Computed values

Hf3Zr3IrBi2 [P-62m] by r2SCAN => interband ε2 (0.5 eV) 48, interband ε2 (0.75 eV) 35, interband ε2 (1 eV) 29, interband ε2 (1.25 eV) 26, interband ε2 (1.5 eV) 27, interband ε2 (2 eV) 23
Ti5NbZn2 [I4/mmm] by r2SCAN => interband ε2 (0.5 eV) 65, interband ε2 (0.75 eV) 51, interband ε2 (1 eV) 35, interband ε2 (1.25 eV) 25, interband ε2 (1.5 eV) 23, interband ε2 (2 eV) 22
Ag$_2$Zn$_3$Ga$_8$ [Cmmm] by r2SCAN => interband ε2 (3 eV) 10, interband ε2 (5 eV) 2.9
Y2ZnGa3 [Pmm2] by r2SCAN => interband ε2 (0.5 eV) 54, interband ε2 (0.75 eV) 15, interband ε2 (1 eV) 11, interband ε2 (1.25 eV) 14, interband ε2 (1.5 eV) 21, interband ε2 (2 eV) 13
LaAg$_2$Zn [Fm$\bar{3}$m] by r2SCAN => interband ε2 (3 eV) 8.5, interband ε2 (5 eV) 7.8
Cr6AlSi [Pm-3] by r2SCAN => interband ε2 (0.5 eV) 59, interband ε2 (0.75 eV) 31, interband ε2 (1 eV) 29, interband ε2 (1.25 eV) 34, interband ε2 (1.5 eV) 34, interband ε2 (2 eV) 26
Ca$_3$IrN$_3$ [Cmcm] by r2SCAN => interband ε2 (3 eV) 3.0, interband ε2 (5 eV) 4.5
Pr$_3$Sn [Pm$\bar{3}$m] by r2SCAN => interband ε2 (0.5 eV) 45, interband ε2 (0.75 eV) 39, interband ε2 (1 eV) 39, interband ε2 (1.25 eV) 45, interband ε2 (1.5 eV) 36, interband ε2 (2 eV) 17
Hf$_4$AuAlC$_2$ [P$\bar{6}$m2] by r2SCAN => interband ε2 (3 eV) 12, interband ε2 (5 eV) 8.2
InSb$_2$Se [Cm] by r2SCAN+rVV10 => interband ε2 (0.5 eV) 29, interband ε2 (0.75 eV) 32, interband ε2 (1 eV) 22, interband ε2 (1.25 eV) 21, interband ε2 (1.5 eV) 25, interband ε2 (2 eV) 28
Ba$_3$Au$_4$Sb$_4$ [C2/m] by r2SCAN+rVV10 => interband ε2 (0.5 eV) 21, interband ε2 (0.75 eV) 15, interband ε2 (1 eV) 19, interband ε2 (1.25 eV) 19, interband ε2 (1.5 eV) 21, interband ε2 (2 eV) 16
FeCuAl$_2$ [P4/mmm] by r2SCAN => interband ε2 (3 eV) 18, interband ε2 (5 eV) 9.8
Sc$_2$Co$_2$Sn [Cmmm] by r2SCAN => interband ε2 (0.5 eV) 36, interband ε2 (0.75 eV) 30, interband ε2 (1 eV) 23, interband ε2 (1.25 eV) 20, interband ε2 (1.5 eV) 21, interband ε2 (2 eV) 20
ScHf$_2$Al$_6$ [P6/mmm] by r2SCAN => interband ε2 (0.5 eV) 35, interband ε2 (0.75 eV) 23, interband ε2 (1 eV) 21, interband ε2 (1.25 eV) 23, interband ε2 (1.5 eV) 23, interband ε2 (2 eV) 18
TaMn$_2$Ni$_9$ [P4/mmm] by r2SCAN => interband ε2 (0.5 eV) 53, interband ε2 (0.75 eV) 59, interband ε2 (1 eV) 55, interband ε2 (1.25 eV) 40, interband ε2 (1.5 eV) 31, interband ε2 (2 eV) 32
NdRu4P12 skutterudite by r2SCAN => interband ε2 (0.5 eV) 8.7, interband ε2 (0.75 eV) 13, interband ε2 (1 eV) 5.9, interband ε2 (1.25 eV) 5.0, interband ε2 (1.5 eV) 4.3, interband ε2 (2 eV) 11